DFT results

Q: What does SCAN+rVV10 give for MgZnIn4O8 (space group R3m) (remark: doubtful: it includes the strain energy of another functional's geometry)?
A: The formation energy is -2.0 eV/atom.

Task: estimate the HSE06 hybrid DFT result for a (001) film of LaCoGe2 (about 8 Å thick, with Ni for the outermost Co).
Answer: theoretical band gap 0.0 eV

Q: What does r²SCAN+rVV10 give for a neutral Sc vacancy defect (next to 6 Br) in Sc7NiBr12 (scandium nickel bromide) (space group No. 148) (40-atom cell, from the pure elements) (remark: doubtful: it includes the strain energy of another functional's geometry)?
A: The formation energy is 1.3 eV.

Task: estimate the r2SCAN meta-GGA result for substitutional Sn on the In site (next to 2 P and 2 Sb) in Ga3In2P2Sb3 (space group No. 8) (1 in 6).
Answer: lattice constant a 14.10 Å, lattice constant b 4.326 Å, lattice constant c 10.35 Å, mean distance from the doped site to its 4 nearest neighbours 2.725 Å and change in volume per atom 0.969 %